Simulation summary

DFT (PBE) run on IrO2, slab cut parallel to the (100) plane, film thickness ~11 Å finished: density of states within about 0.2 eV of the Fermi level = 0.837 states/eV per atom